{"formula": "H-covered Si(001)-2×1", "case": "reaction Si2H6(g) + H* → Si2H5* + H2(g) (exchange with a surface group; the molecule's Si atom gives one of its own H atoms to the leaving group, and takes the surface's) at a surface Ge atom next to Ge, 2.36 nm² cell", "xc": "RPBE//r2SCAN+rVV10", "remark": "not checked against measurements", "adsorption energy before reaction, E(adsorbed) − E(separated) [eV]": 0.39, "reaction energy ΔE, separated reactants → separated products [eV]": 0.04, "product-complex energy relative to the separated reactants (products adsorbed, not yet desorbed) [eV]": 0.11, "desorption energy of the volatile product [eV]": -0.07}
{"formula": "monoclinic HfO2", "sg": "P21/c", "case": "Al on Hf's site next to interstitial H, charge -2, C1 symmetry, local vibrational mode: the highest of 3", "xc": "DFT-r2SCAN", "Δω_harm (H→D at the defect) [cm⁻¹]": -394.3, "H/D wavenumber ratio in the harmonic approximation on deuteration of the defect": 1.389}
{"formula": "bare α-Al2O3(0001)", "case": "Cl atom (bonded to Cl) of intact adsorbed Cl2, coverage 0.73 per nm²", "xc": "r2SCAN+rVV10", "remark": "at best metastable, as a reacted form is lower", "r(Cl-Cl) [Å]": 2.07, "height h above the top non-H atom of the adsorbate-free slab [Å]": 4.1}
{"formula": "a single Cu adatom on Cu(100) with Ni in a quarter of its top layer", "xc": "transition-state theory on RPBE with r2SCAN+rVV10's prefactor", "remark": "not checked against measurements; the added element's arrangement is assumed; the prefactor is assumed, and may be tenfold off", "adatom-surface atom exchange rate per path at 25 °C [s⁻¹]": 0.95, "adatom-surface atom exchange rate per path at 100 °C [s⁻¹]": 320, "adatom-surface atom exchange rate per path at 250 °C [s⁻¹]": 250000, "adatom-surface atom exchange rate per path at 400 °C [s⁻¹]": 9.9e+06}
{"formula": "one Y atom on free-standing monolayer 1H-TaS2 with O in place of one S of the upper face", "xc": "RPBE on rev-vdW-DF2 geometries", "remark": "the same calculation in r2SCAN+rVV10 missed its lab check", "Eb at the lowest-energy site, relative to the free atom (positive = bound) [eV]": 6.46, "energy at the top of the pass-through barrier, relative to the atom far from the sheet [eV]": -2.73, "energy of the lowest-energy site referenced to the adatom on the pristine sheet [eV]": -0.59, "transition-state energy for passing through the sheet, relative to an adatom on the pristine sheet [eV]": 3.14}
{"formula": "the reaction W(N(CH3)2)* → W(CH3NCH2)* + H* on W(110)", "xc": "optB88-vdW//rev-vdW-DF2", "remark": "this method puts whole depositions too far uphill", "reaction energy at infinite separation of the adsorbed species [eV]": -0.58}
{"formula": "pseudomorphic W film on Ta(100)", "xc": "r2SCAN+rVV10", "remark": "this method missed its lab check on wetting", "ΔEf (ML 1) per atom vs. unstrained bulk metal, negative for wetting [eV]": 0.73, "film growth energy per atom for monolayer 2, referenced to the relaxed bulk metal [eV]": 0.13, "film growth energy per atom for monolayer 3, referenced to the relaxed bulk metal [eV]": 0.26, "difference in surface energy between the 1 ML-covered and clean substrate, film atoms referenced to the bulk metal [J m-2]": 1.08, "mean adatom binding energy in the first ML, gas-phase atom reference (positive = bound) [eV]": 7.62, "energy per atom to bury the first monolayer beneath the top substrate layer [eV]": -0.81}
{"formula": "InGaZnO4 in the amorphous phase", "case": "O atom (bonded to 1 In, 1 Ga and 1 Zn; 2.62 Å from the defect) at interstitial H (charge +1; as a hydroxyl; nearest metals In at 2.6 Å, In at 2.7 Å, Ga at 3.0 Å, Ga at 3.0 Å and Zn at 3.4 Å)", "xc": "LAK on r2SCAN geometries", "remark": "such values missed their lab check; a learned potential made the glass", "¹⁷O quadrupolar coupling constant C_Q [MHz]": 4.71}
{"formula": "bare (110) face of InP", "case": "reaction P2(g) → P2* (adsorption of a growth species), 1.47 nm² cell", "xc": "r2SCAN+rVV10", "change in the cell's outward dipole (with the molecule adsorbed, from the slab before adsorption) [e Å]": -0.22}
{"formula": "Al(CH3CH(CH2)CH3)Cl2* decomposition to Al(CH3CH(CH2)CH3)Cl* + Cl* over the Al/Ni-terminated (110) surface of NiAl", "xc": "RPBE//rev-vdW-DF2", "remark": "this method puts whole depositions too far uphill", "reaction energy at infinite separation of the adsorbed species [eV]": 0.30}
{"formula": "Al(CH3)3···HOSiH2OSiH2OH reactant complex on the gas-phase pathway to Al(OSiH2OSiH2OH)(CH3)2 + CH4", "case": "singlet; second reactant: a molecular model of a pair of neighbouring silanols; surface modeled: silica", "xc": "r2SCAN-D4//ωB97X-D3(BJ)", "remark": "not checked against measurements", "ΔH_298 with respect to the isolated reactants [kJ/mol]": -80.3}
{"formula": "gas-phase ion-pair formation e⁻ + TeH(NEtMe) → Te(NEtMe)⁺ + H⁻ + e⁻", "xc": "ωB97M-V//ωB97X-D3(BJ)", "remark": "not checked against measurements; a ground state's spin is unsure; spin-contaminated", "thermodynamic threshold (T = 0 K) [eV]": 9.16}
{"formula": "indium zinc oxide (amorphous, 1 In per 3 Zn)", "case": "O atom (bonded to 2 In and 2 Zn; 2.92 Å from the defect) at an O vacancy holding two H (charge +2; as one H on metal and a hydroxyl; the missing O was bonded to 3 In and 1 Zn; nearest metals Zn at 2.1 Å, In at 2.1 Å, In at 2.2 Å, In at 2.7 Å and Zn at 2.8 Å)", "xc": "HSE06 on r2SCAN geometries", "remark": "such values missed their lab check; a learned potential made the glass", "¹⁷O quadrupolar coupling constant C_Q [MHz]": 3.18}
{"formula": "symmetric tilt boundary on the (10-11) plane of hcp ruthenium, rotation axis [1-210]", "xc": "DFT-r2SCAN", "remark": "this method missed its lab check", "EGB [J m-2]": 0.591, "excess volume per unit area [Å]": 0.06}
{"formula": "scandium trialuminide (Al3Sc)", "sg": "Pm-3m, cubic", "case": "freestanding [110]-oriented nanowire, 0.55 nm in diameter,, 8 atoms per repeat, as Al6Sc2", "xc": "DFT-r2SCAN", "remark": "another spin state competes", "N(EF) [states/(eV atom)]": 0.722}
{"formula": "non-polar orthorhombic (Pbcn) HfO2 with Pb on 9.38% of the cation sites and compensating vacancies on 4.69% of the O sites", "case": "stress-free, one quasi-random Hf29Pb3O61 cell", "xc": "HSE06 on r2SCAN+rVV10 geometries", "remark": "not checked against measurements", "E_HOMO − E_HOMO(polar Pca2_1 phase), anion-aligned [eV]": -0.24, "conduction band edge relative to that of the polar Pca21 phase, with levels aligned at the anions [eV]": 0.10}
{"formula": "gaseous Zn(OiPr)2", "case": "name: diisopropoxozinc", "xc": "ωB97M-V without VV10//ωB97X-D3(BJ)", "remark": "not checked against measurements", "electronic contribution to the mean static polarizability [Å3]": 15.9}
{"formula": "gaseous RuBr4", "case": "name: ruthenium tetrabromide", "xc": "ωB97M-V//ωB97X-D3(BJ)", "ground-state spin multiplicity (2S + 1)": 1}
{"formula": "Sr:ZrO2 in the antipolar Pbca phase, 3.12 cation% Sr, with compensating V_O on 1.56% of O sites", "case": "clamped to the polar phase's (001) plane at +3% biaxial strain, in its own lowest orientation, one quasi-random Zr31SrO63 cell", "xc": "DFT-PBEsol", "remark": "not checked against measurements", "energy relative to the polar o-phase (Pca2_1) film [meV per formula unit]": -28.2}
{"formula": "gas-phase reaction BH2(NEt2) → BH2 + NEt2", "xc": "ωB97M-V//PBE0-D3(BJ)", "remark": "not checked against measurements", "ΔH_diss(298 K) of the bond [kJ/mol]": 552.1, "reaction Gibbs free energy at 298 K and 1 bar [kJ/mol]": 499, "reaction Gibbs free energy at 500 K and 1 bar [kJ/mol]": 463, "reaction Gibbs free energy at 700 K and 1 bar [kJ/mol]": 427}
{"formula": "one Fe atom on a suspended graphene membrane with a four-atom pore made by removing one C and the three atoms bonded to it", "case": "where it lands, in a periodic sheet of 68 atoms", "xc": "r2SCAN+rVV10", "work function of the face carrying the atom [eV]": 4.50}
{"formula": "bare, unpassivated (110) RuAl", "case": "surface Ru atom (bonded to 6 Al and 4 Ru, and to 2 F of the adsorbate; 0.1 Å above the adsorbate-free surface's top heavy atom) beside reacted CF3 (split into CF (on Ru) and 2 × F (on Al and Ru)), coverage 1.00 per nm²", "xc": "RPBE ΔSCF on r2SCAN+rVV10 geometries", "remark": "its lab check passed, but had no case like this; its calibration, in a metal, may not carry over; other products may be lower", "binding energy of the Ru 3d5/2 photoemission line (zero at the Fermi level, calibrated using one measured line) [eV]": 278.58}
{"formula": "hexagonal gallium(III) nitride", "case": "Ga monovacancy complexed with B on the Ga site, charge -2, spin 1/2, about C1 symmetry, nucleus: Ga with 4 N at 1.93 to 2.00 Å, 2.0 Å from the atom with the most spin", "xc": "DFT-HSE06", "remark": "the isotropic part lacks core polarization", "smallest-magnitude principal value of the ⁶⁹Ga hyperfine tensor [MHz]": -89.7, "gallium-69 hyperfine parameter along the principal axis of second-strongest coupling [MHz]": -95.2, "principal value of A(⁶⁹Ga) with the greatest magnitude [MHz]": -101}
{"formula": "isolated Ca⁰–La⁰ atom pair", "case": "lowest electronic state found, relative to the separate atoms", "xc": "scalar-relativistic LDA", "remark": "not checked against measurements", "interaction energy at a separation of 0.6 Å [eV]": 1030.7, "interaction energy at a separation of 0.7 Å [eV]": 610.5, "interaction energy at a separation of 0.8 Å [eV]": 386.7, "interaction energy at a separation of 0.9 Å [eV]": 256.7, "interaction energy at a separation of 1 Å [eV]": 172.3, "interaction energy at a separation of 1.1 Å [eV]": 114.1}
{"formula": "porous OSG low-k dielectric (SiCOH) with Si:CH3 = 3:2 (represented by Si27C18O45H54)", "case": "reaction Si-CH3 + H2 → Si-H + CH4 of one molecule with one Si-CH3 bond, at one 1.83 Å bond picked for a low product, with the attacked Si bonded to 3 O and 1 C, and the leaving C to 3 H and 1 Si at angles of 110°, 110° and 111° to the bond", "xc": "r2SCAN+rVV10", "remark": "the glass is a bond-switching model", "ΔE_ZPE (free gas + empty glass → pre-reactive complex) [eV]": 0.12, "ZPE correction to the reaction energy (relative to the free gas and the empty glass, by-product removed to the gas phase) [eV]": 0.17}
{"formula": "gas-phase reaction SnCl3(NEt2) → SnCl2(NEt2) + Cl", "xc": "a collision-limit estimate on ωB97M(2)//PBE0-D3(BJ)", "remark": "not checked against measurements", "log₁₀ of the upper-bound high-pressure-limit rate coefficient in s⁻¹ at 200 °C": -19.4, "log₁₀ of the upper-bound high-pressure-limit rate coefficient in s⁻¹ at 300 °C": -13.0, "log₁₀ of the upper-bound high-pressure-limit rate coefficient in s⁻¹ at 400 °C": -8.4}
{"formula": "clean GaAs(001) with α-type c(4×4) reconstruction", "case": "neutral C atom on As's site, 1.28 nm² cell", "xc": "HSE06-D3(BJ)//r2SCAN+rVV10", "remark": "r2SCAN+rVV10 missed its lab check; its electronic state is in doubt; may include the trapping of the dopant's carrier", "segregation energy from the eighth atomic layer to the top atomic layer (negative if favourable) [eV]": 0.00, "segregation energy from the eighth atomic layer to the second atomic layer (a fourfold site) (negative if favourable) [eV]": -0.63, "segregation energy from the eighth atomic layer to the second atomic layer (a fourfold site next to two anions) (negative if favourable) [eV]": 0.16, "segregation energy from the eighth atomic layer to the second atomic layer (a threefold site) (negative if favourable) [eV]": 0.16, "segregation energy from the eighth atomic layer to the second atomic layer (a threefold site next to one anion) (negative if favourable) [eV]": -0.12, "segregation energy from the eighth atomic layer to the fourth atomic layer (negative if favourable) [eV]": -0.34}
{"formula": "bare Mo(110) versus amorphous SiO2 with 4.1 OH per nm²", "case": "initial uptake of tricarbonyl(trimethylenemethane)ruthenium after the inhibitor pyridine (100 Pa; a full layer wherever it stays), precursor at 10 Pa", "xc": "transition-state theory on optB88-vdW//r2SCAN+rVV10 (no better than guessing on published processes)", "remark": "r2SCAN+rVV10 missed its lab check on sticking probabilities; first steps on ideal surfaces, not a film's selectivity; one patch of a glass that a learned potential made; the limits are for a further step that takes 1 s or no time; the reference surface relaxed to a lower form; the slab has a lower form; this approach missed its lab check on selectivity; uptake on Mo(110) may be too high", "lower limit of log_10[R_uptake(Mo(110))/R_uptake(SiO2)] at 250 °C": -20.5, "lower limit of log_10[R_uptake(Mo(110))/R_uptake(SiO2)] at 350 °C": -17.4, "maximum log10 ratio of uptake rates, Mo(110) over SiO2, at 250 °C (upper bound)": -18.3, "maximum log10 ratio of uptake rates, Mo(110) over SiO2, at 350 °C (upper bound)": -13.5}
{"formula": "MgO", "sg": "Fm-3m", "case": "C on Mg's site, charge +2, C relaxed off the site", "xc": "DFT-PBEsol", "carbon–oxygen separation (3 closest O atoms neighbouring C or its initial position) [Å]": 1.31, "C–O stretching force constant for the 3 nearest O atoms among the neighbors of C and of its initial site [eV/Å²]": 31.7, "length of the 4th to 6th shortest C···O contacts among O atoms neighboring C or its site before relaxation [Å]": 2.83, "radial force constant for the 4th to 6th shortest C–O contacts (counting O atoms neighbouring C or its unrelaxed site) [eV/Å²]": -1.4}
{"formula": "a-SiO2 with 4.1 F/nm²", "case": "reaction F* + SiMe3(NMe2) → NMe2* + SiMe3F (SiMe3(NMe2) = (dimethylamino)trimethylsilane), 1.45 nm² cell, gas at 10 Pa", "xc": "transition-state theory on r2SCAN+rVV10", "remark": "this method missed its lab check on sticking probabilities; one patch of a glass that a learned potential made; the slab has a lower form; with estimated vibrations", "log10 of the forward prefactor in s⁻¹ at 250 °C, with the adsorbed state as the initial state": 10.4, "log10 of the rate constant from the adsorbed state in s⁻¹ at 250 °C": -0.4}
{"formula": "bare Mo(110)", "case": "surface Mo atom (bonded to 10 Mo, and to 5 C of the adsorbate; 0.3 Å above the adsorbate-free surface's top heavy atom) beside the adsorbed product of the step C5H5* → C5H4* + H* (earlier: Cp is adsorbed alone), coverage 0.89 per nm²", "xc": "r2SCAN+rVV10", "remark": "the product may have lower forms", "shortest Mo–Mo bond length [Å]": 2.77, "longest Mo-Mo bond distance [Å]": 3.30, "shortest Mo–C_ads bond distance [Å]": 2.28, "longest Mo–C bond length to the adsorbate [Å]": 2.34}
{"formula": "gaseous HfCl3(NH2)", "case": "name: amidotrichlorohafnium", "xc": "binary-encounter-Bethe (BEB) theory on Hartree-Fock orbitals with an ωB97M-V threshold", "remark": "not checked against measurements; Hartree-Fock's electronic state may differ from DFT's", "total electron impact ionisation cross-section at 12 eV [Å²]": 0.171, "total electron impact ionisation cross-section at 15 eV [Å²]": 1.54, "total electron impact ionisation cross-section at 20 eV [Å²]": 5.31, "total electron impact ionisation cross-section at 30 eV [Å²]": 10.2, "total electron impact ionisation cross-section at 50 eV [Å²]": 14.1, "total electron impact ionisation cross-section at 70 eV [Å²]": 15.0}